DFT results

Compound & Space group & Case & Functional & Electron effective mass [m0] \\
\hline
In₄Ga₂Se₅S & P3m1, trigonal & pressure: 6 GPa & rev-vdW-DF2 & 0.08 \\